crystal & symmetry & case & method & remark & C_Q(⁷³Ge) [MHz] & Voronoi spin population of the atom [electrons] \\
\hline
alpha-quartz GeO₂ & - & V_O defect, charge +1, spin 1/2, about C1 symmetry, nucleus: Ge with 4 O at 1.70 to 1.92 Å, part of the defect, 4.39 Å from the atom with the most spin & DD-PBE0 on HSE06 geometries & this charge is never the stable one & -67.1 & 0.001 \\
alpha-quartz SiO₂ & - & (F_O–Ge_Si) defect complex, charge 0, spin 1/2, about C1 symmetry, nucleus: Ge with 3 O at 1.75 to 1.77 Å, part of the defect and with the most spin & PBEsol on HSE06 geometries & - & -6.11 & 0.498 \\
bixbyite In2O3 & Ia-3 & Ge on In's site next to interstitial F, charge +1, spin 1/2, on the In site with 6 O at a mean 2.18 Å, about C1 symmetry, nucleus: Ge with 6 O at 1.86 to 2.00 Å, part of the defect, 1.89 Å from the atom with the most spin & PBEsol on HSE06 geometries & a lower, rearranged state exists & 20.2 & -0.008 \\
α-Al₂O₃ & #167 & (Ge_Al–Hᵢ) defect complex, charge +1, spin 1/2, about C1 symmetry, nucleus: Ge with 5 O at 1.82 to 2.14 Å, part of the defect and with the most spin & DD-PBE0 on HSE06 geometries & this charge is never the stable one & 31.7 & 0.421 \\